amorphous 2:1:1 indium-gallium-zinc oxide, In atom (with a share of the trapped electrons; neighbours O at 2.12, 2.12, 2.13 and 2.58 Å; nearest metal In at 2.73 Å; 4.97 Å from the defect) at interstitial H (charge -1; as a hydroxyl; nearest metals In at 2.7 Å, In at 2.8 Å, In at 2.9 Å, Ga at 2.9 Å and Ga at 2.9 Å)
functional: r²SCAN
remark: such values missed their lab check, which had only other elements; a learned potential made the glass; metals trap two of the electrons, and in HSE06 such forms are almost never as stable as charge +1; includes a lasting rearrangement of the glass
quadrupole coupling C_Q of ¹¹⁵In: -146 MHz
field-gradient asymmetry η: 0.79

amorphous 10:1:1 indium-gallium-zinc oxide, In atom (bonded to 6 O at 2.13 to 2.29 Å), non-defective cell, melt-quench realization 1
functional: r²SCAN
remark: such values missed their lab check, which had only other elements; a learned potential made the glass
quadrupole coupling C_Q of ¹¹⁵In: -219 MHz
field-gradient asymmetry η: 0.80

amorphous InGaZnO₄ with a low mass density of 4.75 g cm⁻³, In atom (bonded to 4 O; to 5 O without the defect; 2.17 Å from the defect) at an O vacancy (charge +2; the missing O was bonded to 1 In, 1 Ga and 1 Zn; nearest metals Zn at 1.9 Å, In at 2.2 Å, Ga at 2.5 Å, Ga at 3.2 Å and Ga at 3.3 Å)
functional: LAK on r2SCAN geometries
remark: such values missed their lab check, which had only other elements; a learned potential made the glass
quadrupole coupling C_Q of ¹¹⁵In: -206 MHz

amorphous 3:1:1 indium-gallium-zinc oxide, In atom (bonded to 5 O at 2.10 to 2.24 Å), non-defective cell, melt-quench realization 4
functional: r²SCAN
remark: such values missed their lab check, which had only other elements; a learned potential made the glass
quadrupole coupling C_Q of ¹¹⁵In: 167 MHz
field-gradient asymmetry η: 0.53

amorphous 5:1:3 indium-gallium-zinc oxide, In atom (bonded to 6 O; 2.75 Å from the defect) at interstitial H (charge +1; as a hydroxyl; nearest metals Zn at 2.4 Å, In at 2.7 Å, In at 2.9 Å, In at 2.9 Å and In at 2.9 Å)
functional: r²SCAN
remark: such values missed their lab check, which had only other elements; a learned potential made the glass; includes a lasting rearrangement of the glass
quadrupole coupling C_Q of ¹¹⁵In: 247 MHz
field-gradient asymmetry η: 0.31

amorphous 4:2:3 indium-gallium-zinc oxide, In atom (bonded to 5 O; to 6 O without the defect; 3.88 Å from the defect) at an O vacancy holding one H (charge +1; as H on metal; the missing O was bonded to 1 In, 1 Ga and 1 Zn; nearest metals Ga at 2.0 Å, Zn at 2.0 Å, In at 2.2 Å, In at 3.2 Å and In at 3.3 Å)
functional: HSE06 on r2SCAN geometries
remark: such values missed their lab check, which had only other elements; a learned potential made the glass; includes a lasting rearrangement of the glass
quadrupole coupling C_Q of ¹¹⁵In: 118 MHz

amorphous 1:1:2 indium-gallium-zinc oxide, In atom (bonded to 5 O at 2.04 to 2.30 Å), non-defective cell, melt-quench realization 4
functional: HSE06 on r2SCAN geometries
remark: such values missed their lab check, which had only other elements; a learned potential made the glass
quadrupole coupling C_Q of ¹¹⁵In: 341 MHz

non-crystalline In-Ga oxide of metal composition In:Ga = 1:1, In atom (bonded to 5 O; 3.43 Å from the defect) at an O vacancy (charge +2; the missing O was bonded to 2 In and 1 Ga; nearest metals Ga at 2.5 Å, In at 2.5 Å, In at 2.6 Å, Ga at 2.7 Å and In at 3.4 Å)
functional: HSE06 on r2SCAN geometries
remark: such values missed their lab check, which had only other elements; a learned potential made the glass
quadrupole coupling C_Q of ¹¹⁵In: 214 MHz

non-crystalline In-Ga oxide of metal composition In:Ga = 3:1, In atom (bonded to 4 O; 3.46 Å from the defect) at an O vacancy (charge +2; the missing O was bonded to 2 In and 1 Ga; nearest metals In at 2.1 Å, Ga at 2.4 Å, In at 2.8 Å, In at 3.1 Å and In at 3.5 Å)
functional: LAK on r2SCAN geometries
remark: such values missed their lab check, which had only other elements; a learned potential made the glass; includes a lasting rearrangement of the glass
quadrupole coupling C_Q of ¹¹⁵In: -182 MHz

amorphous In2O3, In atom (bonded to 6 O at 2.11 to 2.29 Å), defect-free, quenched sample 1
functional: r2SCAN with semicore states
remark: such values missed their lab check, which had only other elements; a learned potential made the glass; the sign means little, as η is near 1
quadrupole coupling C_Q of ¹¹⁵In: 143 MHz

amorphous In-Zn oxide (In:Zn = 1:1), In atom (bonded to 5 O; 3.06 Å from the defect) at an O vacancy holding one H (charge -1; as H on metal; the missing O was bonded to 2 In and 1 Zn; nearest metals In at 1.9 Å, Zn at 2.1 Å, In at 2.2 Å, In at 3.2 Å and Zn at 3.6 Å)
functional: r²SCAN
remark: such values missed their lab check, which had only other elements; a learned potential made the glass; the structure isn't a minimum in HSE06; it may ionize in a larger cell; metals trap two of the electrons, and in HSE06 such forms are almost never as stable as charge +1
quadrupole coupling C_Q of ¹¹⁵In: -228 MHz
field-gradient asymmetry η: 0.62

amorphous In-Ga-Zn oxide (In:Ga:Zn = 3:1:2), In atom (bonded to 6 O at 2.04 to 2.63 Å), defect-free, quenched sample 4
functional: LAK on r2SCAN geometries
remark: such values missed their lab check, which had only other elements; a learned potential made the glass; the sign means little, as η is near 1
quadrupole coupling C_Q of ¹¹⁵In: -150 MHz

amorphous In-Ga oxide (In:Ga = 1:2), In atom (bonded to 5 O at 2.08 to 2.21 Å), defect-free, quenched sample 2
functional: LAK on r2SCAN geometries
remark: such values missed their lab check, which had only other elements; a learned potential made the glass; the sign means little, as η is near 1
quadrupole coupling C_Q of ¹¹⁵In: -193 MHz

amorphous 5:1:6 indium-gallium-zinc oxide, In atom (bonded to 5 O and 1 H; to 6 O without the defect; 2.08 Å from the defect) at an O vacancy holding two H (charge 0; as two H on metals; the missing O was bonded to 3 In; nearest metals In at 2.0 Å, In at 2.4 Å, In at 2.5 Å, In at 2.6 Å and In at 3.1 Å)
functional: r²SCAN
remark: such values missed their lab check, which had only other elements; a learned potential made the glass; includes a lasting rearrangement of the glass
quadrupole coupling C_Q of ¹¹⁵In: 245 MHz
field-gradient asymmetry η: 0.69

amorphous 2:1:3 indium-gallium-zinc oxide, In atom (bonded to 5 O; 2.97 Å from the defect) at an O vacancy (charge 0; the missing O was bonded to 1 In and 2 Zn; nearest metals In at 1.2 Å, Zn at 2.3 Å, Zn at 2.4 Å, In at 3.0 Å and Zn at 3.1 Å)
functional: r²SCAN
remark: such values missed their lab check, which had only other elements; a learned potential made the glass; includes a lasting rearrangement of the glass
quadrupole coupling C_Q of ¹¹⁵In: -255 MHz
field-gradient asymmetry η: 0.44

non-crystalline In-Zn oxide of metal composition In:Zn = 1:3, In atom (bonded to 6 O; to 5 O without the defect; 2.62 Å from the defect) at interstitial H (charge -1; as a hydroxyl; nearest metals Zn at 2.2 Å, Zn at 2.3 Å, In at 2.5 Å, In at 2.6 Å and In at 2.6 Å)
functional: r²SCAN
remark: such values missed their lab check, which had only other elements; a learned potential made the glass; it may ionize in a larger cell; metals trap two of the electrons, and in HSE06 such forms are almost never as stable as charge +1; includes a lasting rearrangement of the glass
quadrupole coupling C_Q of ¹¹⁵In: 149 MHz
field-gradient asymmetry η: 0.56

amorphous 4:1:1 indium-gallium-zinc oxide, In atom (bonded to 5 O; 2.48 Å from the defect) at interstitial H (charge -1; as H on metal; nearest metals In at 1.8 Å, In at 2.5 Å, In at 2.9 Å, Zn at 3.3 Å and Zn at 3.5 Å)
functional: r²SCAN
remark: such values missed their lab check, which had only other elements; a learned potential made the glass; usually not the lowest form at this charge; includes a lasting rearrangement of the glass
quadrupole coupling C_Q of ¹¹⁵In: 337 MHz
field-gradient asymmetry η: 0.33

amorphous In-Ga-Zn oxide (In:Ga:Zn = 1:1:4), In atom (neighbours O at 2.16, 2.18, 2.21, 2.26, 2.35 and 2.39 Å; nearest metal Ga at 3.12 Å; 2.72 Å from the defect) at interstitial H (charge +1; as a hydroxyl; nearest metals Zn at 2.5 Å, Zn at 2.5 Å, In at 2.6 Å, Zn at 2.7 Å and In at 2.7 Å)
functional: HSE06 on r2SCAN geometries
remark: such values missed their lab check, which had only other elements; a learned potential made the glass; includes a lasting rearrangement of the glass
quadrupole coupling C_Q of ¹¹⁵In: 247 MHz
field-gradient asymmetry η: 0.06

amorphous 2:2:1 indium-gallium-zinc oxide, In atom (bonded to 6 O at 2.10 to 2.29 Å), non-defective cell, melt-quench realization 3
functional: LAK on r2SCAN geometries
remark: such values missed their lab check, which had only other elements; a learned potential made the glass; the sign means little, as η is near 1
quadrupole coupling C_Q of ¹¹⁵In: 147 MHz